DFT results

Task: estimate the r2SCAN result for a Ga atom (bonded to 5 O; to 4 O without the defect; 2.87 Å from the defect) at interstitial H (charge -1; as a hydroxyl; nearest metals Zn at 2.3 Å, In at 2.6 Å, In at 2.7 Å, In at 2.8 Å and Ga at 2.9 Å) in amorphous InGaZnO4 with a low mass density of 4.75 g cm⁻³ (remark: such values missed their lab check; a learned potential made the glass; metals trap two of the electrons, and in HSE06 such forms are almost never as stable as charge +1; includes a lasting rearrangement of the glass).
Answer: ⁷¹Ga quadrupole coupling C_Q (eQV_zz/h) 16.0 MHz and ηQ 0.85

Q: What does transition-state theory on rev-vdW-DF2//r2SCAN+rVV10 give for the reaction O-H* + Ru(tmm)(CO)3 → O-Ru(CO)3(tmm·H)* (Ru(tmm)(CO)3 = tricarbonyl(trimethylenemethane)ruthenium) on a-SiO2 in the dried state (surface concentration of free OH: 1.4/nm²) with Si sites that are strained and exposed (lateral cell area 1.45 nm², under 10 Pa of gas) (remark: this method missed its lab check on sticking probabilities; a lower path may exist; one patch of a glass that a learned potential made; the product can fall back, so it assumes a further step that takes 1 s; the saddle covers only part of the step; the saddle may be that of another motion; the slab has a lower form)?
A: The log₁₀ of the net reaction rate per surface site (s⁻¹) at 150 °C, side reactions ignored is -6.4, the log₁₀ of the net reaction rate per surface site (s⁻¹) at 250 °C, side reactions ignored is -7.8, the log₁₀ of the net reaction rate per surface site (s⁻¹) at 350 °C, side reactions ignored is -8.8 and the log₁₀ of the net reaction rate per surface site (s⁻¹) at 450 °C, side reactions ignored is -9.4.

Task: estimate the LDA result for rutile-structured TiO2 (P42/mnm phase, (001) film at 50% of the coherency strain on RhO2, ideal rutile frame with a ≤ b) (remark: not checked against measurements).
Answer: a-axis lattice constant 4.490 Å, b-axis lattice constant 4.490 Å, unit cell parameter c 2.947 Å and formula unit volume Vfu 29.70 Å³

Task: estimate the r2SCAN+rVV10 result for the reaction O-H* + Ru(tmm)(CO)3 → O-Ru(CO)3(tmm·H)* (Ru(tmm)(CO)3 = tricarbonyl(trimethylenemethane)ruthenium) at a full inhibitor layer of trimethoxy(propyl)silane (bound by Si(nPr)(OMe)3 + H* → SiC5H13O2* + CH4O; 2.3 per nm²) on hydroxylated (-111) surface of monoclinic ZrO2, with 4.5 bridging OH groups per nm² (1.33 nm² surface unit cell) (remark: not checked against measurements; from a constrained structure, not a true saddle).
Answer: ETS relative to the separated reactants 3.12 eV, activation barrier from the adsorbed state 3.64 eV and increase in TS energy caused by the inhibitor, relative to the uninhibited surface, each at its best site 2.90 eV

Q: What does binary-encounter-Bethe (BEB) theory on Hartree-Fock orbitals with an ωB97M-V threshold give for gaseous GeCl2(NEtMe) (name: dichloro(ethylmethylamido)germanium) (remark: not checked against measurements; its ionization threshold is unsure)?
A: The rate coefficient for ionization by electron impact (Maxwell–Boltzmann distribution, k_BT_e = 2 eV) is 4.4e-16 m³/s, the rate coefficient for ionization by electron impact (Maxwell–Boltzmann distribution, k_BT_e = 3 eV) is 3.5e-15 m³/s, the rate coefficient for ionization by electron impact (Maxwell–Boltzmann distribution, k_BT_e = 5 eV) is 2.4e-14 m³/s and the rate coefficient for ionization by electron impact (Maxwell–Boltzmann distribution, k_BT_e = 10 eV) is 1.3e-13 m³/s.

Q: What does ωB97X-D3(BJ) give for gaseous V(NMe2)4 (name: tetrakis(dimethylamido)vanadium)?
A: The charge on the V atom from Hirshfeld population analysis (HPA) is 0.43 e, the Hirshfeld group charge per coordinated dimethylamide is -0.11 e, the Hirshfeld ρs(V) is 1.00 and the Hirshfeld spin on each dimethylamide ligand is 0.00.

Q: What does LDA give for a (111) superlattice of perovskite SrTiO3 and BaZrO3 (3 and 1 cation planes in turn, stress-free, space group P1, pseudocubic axes a ≤ b ≤ c) (remark: not checked against measurements)?
A: The a-axis lattice constant is 3.920 Å, the b-axis lattice constant is 3.925 Å, the unit cell parameter c is 3.947 Å, the formula unit volume Vfu is 60.73 Å³, the average bond angle at anions shared by neighboring octahedra is 169.8 ° and the maximum deviation of the cell angles from 90° is 0.1 °.

Task: estimate the harmonic transition-state theory on RPBE//rev-vdW-DF2 result for the reaction Ru(dmbd)(CO)3* → Ru(CO)3* + dmbd* on Ru(10-11) (dmbd: 2,3-dimethylbutadiene) (remark: a ligand is bound by another atom than usual; it probably has a faster way to split; only an estimate, as no saddle converged).
Answer: log10 of the backward rate constant in site⁻¹ s⁻¹ at 300 °C and unit coverages 5.5